According to r2SCAN+rVV10 with HSE06 band edges, the point defect Cu_Sb in orthorhombic Sb₂Se₃ (Wyckoff 4c, CN = 5 (Se), d_avg = 2.84 Å, growth conditions minimizing the formation energy, with μ_Cu − μ_Cu(element) = -0.31 eV and μ_Sb − μ_Sb(element) = -0.62 eV) (remark: a lower state may be missing; not checked against measurements) has a formation energy at the VBM for charge state -4 of 4.78 eV.

According to r2SCAN with HSE06 band edges, the point defect Arᵢ in bromellite (BeO) (at the chemical-potential limit giving the lowest formation energy, Δμ(Ar) = 0 eV (elemental reference)) (remark: a lower state may be missing; an unsure finite-size correction; not checked against measurements) has a formation energy at the VBM for charge state +3 of 6.25 eV and a formation energy at the VBM for charge state -4 of 47.81 eV.

According to r2SCAN+rVV10 with HSE06 band edges, the point defect Feᵢ in galena (PbS) (at the chemical-potential limit giving the lowest formation energy, Δμ(Fe) = 0 eV (elemental reference)) (remark: a lower state may be missing; not checked against measurements) has a formation energy at the VBM for charge state +3 of 0.52 eV, a formation energy at the VBM for charge state +2 of 0.67 eV, a formation energy at the VBM for charge state +1 of 1.35 eV and an energy of defect formation with the Fermi level at the gap centre of 1.47 eV.

At the HSE level, Br on O's site in B-Ta2O5 (C2/c) (on the 4e site with 2 Ta neighbours at a mean 1.91 Å, with the pure elements as reservoirs) (remark: an unsure finite-size correction; not checked against measurements) shows a formation energy at the VBM for charge state +7 of -5.87 eV.

According to HSE, the point defect Ca_Si in Si₂CN₄ (Aea2, orthorhombic) (atoms exchanged with reservoirs of the pure elements) (remark: not checked against measurements) has a formation energy at the VBM for charge state -2 of 7.99 eV.

According to r2SCAN with HSE06 band edges, the point defect Ir_Si in ZrSiO₄ (I4₁/amd, tetragonal) (at the chemical-potential limit giving the lowest formation energy, Δμ(Ir) = -0.66 eV, Δμ(Si) = -7.11 eV (elemental references)) (remark: not converged with the cell's size; not checked against measurements) has a formation energy at the VBM for charge state -3 of 17.17 eV and an energy of defect formation with the Fermi level at the gap centre of 3.68 eV.

According to r2SCAN with HSE06 band edges, the point defect K_Li in rhombohedral NbLiO₃ (R3c, rhombohedral) (at the chemical-potential limit giving the lowest formation energy, Δμ(K) = -2.87 eV, Δμ(Li) = -2.97 eV (elemental references)) (remark: not converged with the cell's size; not checked against measurements) has a formation energy at the VBM for charge state +4 of -2.87 eV, a formation energy at the VBM for charge state +3 of -1.19 eV, a formation energy at the VBM for charge state +1 of 0.86 eV, a formation energy at the VBM for charge state 0 of 1.90 eV and an energy of defect formation with the Fermi level at the gap centre of 1.90 eV.

According to r2SCAN with HSE06 band edges, the point defect Au_Pb in orthorhombic ZrPbO₃ (Wyckoff site 4h, coordinated by 8 O at an average distance of 2.73 Å, under the growth conditions most favorable for the defect, Δμ_Au = 0 eV and Δμ_Pb = -1.39 eV relative to the elements) (remark: not checked against measurements) has a formation energy at the VBM for charge state +3 of -0.01 eV, a formation energy at the VBM for charge state +1 of 0.98 eV, a formation energy at the VBM for charge state 0 of 2.63 eV, a formation energy at the VBM for charge state -1 of 3.56 eV, a formation energy at the VBM for charge state -2 of 6.58 eV and a formation energy at the VBM for charge state -3 of 8.76 eV.